Computed values

Si3CGe2 (Cm) by vdW-DF-cx => electronic DOS in a window of about ±0.4 eV centered on the Fermi energy 0.133 states/eV per atom
Cd3Mg3S5Se (Pmm2) by PBEsol => shear modulus (VRH average) 42.62 GPa, polycrystalline Young's modulus (Hill) 108.3 GPa, Poisson's ratio (Voigt–Reuss–Hill average) 0.270, polycrystalline longitudinal sound velocity 5.364 km/s, isotropic aggregate V_S 3.010 km/s
AgCd₂CCl (No. 123) by PBE => formation enthalpy 0.28 eV atom⁻¹
BeSnP₂ (No. 122) by MACE-MPA-0 (machine-learned potential) => softest optical mode frequency at q = 0 (negative if unstable) 106.7 1/cm
murdochite-type Ni6MnO8 (Fm-3m), -1.5% uniaxial strain along [110] by PBE (remark: not the ground state) => D_calc 6.038 g/cm^3, average nearest-neighbor distance 2.006 Å, shortest Ni–neighbor distance in the first coordination shell 2.085 Å, maximum first-shell bond length around nickel 2.123 Å, avg. transverse strain ε_T 0.518 %
wurtzite CdS (P63mc), -2.4% uniaxial strain along [11-20], other dimensions held by PBEsol => strain-induced change in total energy 4.494 meV/atom, uniaxial stress σ (positive in tension) -2.119 GPa
Ca₄HfN₄ (No. 2), biaxially strained by -2% in the (100) plane by PBEsol => electron effective mass m* 0.40 m_e
copper(II) selenide (CuSe) (No. 216) by LDA => electronic DOS in a window of about ±0.2 eV centered on the Fermi energy 0.776 states/eV per atom, average v_F 5.492 10⁵ m/s